Y₂Te₃ (yttrium(III) telluride) [P-1, no. 2] by r2SCAN+rVV10 shifted to the HSE06 gap => n_∞ 2.83, ε_∞ 7.99, n(589 nm) 3.54, long-wavelength refractive-index anisotropy 0.051, refractive-index anisotropy at 589 nm 0.115, direct optical absorption onset E_onset at 1 μm⁻¹ 2.12 eV
USnCl₆ [P-31c, no. 163] by r2SCAN+U shifted to the HSE06 gap => n_∞ 1.93, ε_∞ 3.73, n(589 nm) 2.00, long-wavelength refractive-index anisotropy 0.020, refractive-index anisotropy at 589 nm 0.023, Abbe's number 14
HgTiVI₆ [P312, no. 149] by r2SCAN+U+rVV10 shifted to the HSE06 gap => n_∞ 2.71, ε_∞ 7.36, n(589 nm) 2.98, long-wavelength refractive-index anisotropy 0.056, refractive-index anisotropy at 589 nm 0.201, direct optical absorption onset E_onset at 1 μm⁻¹ 1.00 eV
C7H4FeN3O2S2 [P-1] by r2SCAN+rVV10 shifted to the HSE06 gap => n_∞ 2.07, ε_∞ 4.28, n(589 nm) 2.19, long-wavelength refractive-index anisotropy 0.597, refractive-index anisotropy at 589 nm 0.683, Abbe's number 11
Ca₃Ce₂ThAs₆ [C2/m, no. 12] by r2SCAN+rVV10 shifted to the HSE06 gap => n_∞ 3.61, ε_∞ 13.1, n(589 nm) 3.00, long-wavelength refractive-index anisotropy 0.327, refractive-index anisotropy at 589 nm 0.332, direct optical absorption onset E_onset at 1 μm⁻¹ 1.30 eV
NiCO₃ (nickel carbonate) [Pna2₁, no. 33] by r2SCAN+U shifted to the HSE06 gap => n_∞ 1.78, ε_∞ 3.15, n(589 nm) 1.80, long-wavelength refractive-index anisotropy 0.092, refractive-index anisotropy at 589 nm 0.098, Abbe's number 41; vs lab value: NiCO3 (calcite type, R-3c): refractive index = 1.721 (at 589 nm, along c)
BaMnCl₆ [C2/c, no. 15] by r2SCAN+U+rVV10 shifted to the HSE06 gap => n_∞ 2.11, ε_∞ 4.45, n(589 nm) 2.57, long-wavelength refractive-index anisotropy 0.059, refractive-index anisotropy at 589 nm 0.402, direct optical absorption onset E_onset at 1 μm⁻¹ 1.98 eV
Au7P10I [P-31m] by r2SCAN shifted to the HSE06 gap => n_∞ 3.62, ε_∞ 13.1, n(589 nm) 4.34, long-wavelength refractive-index anisotropy 0.404, refractive-index anisotropy at 589 nm 0.807, direct optical absorption onset E_onset at 1 μm⁻¹ 1.17 eV
SrV2(P2O7)2 [P-1] by r2SCAN+U shifted to the HSE06 gap => n_∞ 1.69, ε_∞ 2.85, n(589 nm) 1.71, long-wavelength refractive-index anisotropy 0.059, refractive-index anisotropy at 589 nm 0.068, Abbe's number 41
Ca₂Ga₂O₅ [Ima2, no. 46] by r2SCAN shifted to the HSE06 gap => n_∞ 1.84, ε_∞ 3.40, n(589 nm) 1.87, long-wavelength refractive-index anisotropy 0.026, refractive-index anisotropy at 589 nm 0.028, Abbe's number 42
DyPaS₄ [P2/m, no. 10] by r2SCAN+rVV10 shifted to the HSE06 gap => n_∞ 2.46, ε_∞ 6.03, n(589 nm) 2.65, long-wavelength refractive-index anisotropy 0.292, refractive-index anisotropy at 589 nm 0.353, direct optical absorption onset E_onset at 1 μm⁻¹ 2.71 eV
C₂H₁₀ClN₂O₂P [P2₁, no. 4] by r2SCAN+rVV10 shifted to the HSE06 gap => n_∞ 1.66, ε_∞ 2.74, n(589 nm) 1.67, long-wavelength refractive-index anisotropy 0.017, refractive-index anisotropy at 589 nm 0.018, Abbe's number 59